free-standing (111) slab of polar orthorhombic (Pca21) HfO2 with 8 cation layers, polar along c, each face carrying 4 × 2 F in place of 4 O per 45 Å²
functional: r2SCAN+rVV10
remark: not checked against measurements
average bond distance in metal layer 7 counting from the positively polarised surface: 2.129 angstrom
average bond distance in metal layer 8 counting from the positively polarised surface: 2.084 angstrom

free-standing α-Ga2O3(01-12) thin film (corundum, R-3c, 14 cation layers), 5.0 x 5.0 x 13.4 Å reference cell for hkl, uncovered surfaces
functional: r2SCAN+rVV10
remark: not checked against measurements
average bond length in cation layer 7 from the surface (averaged over both surfaces): 1.983 angstrom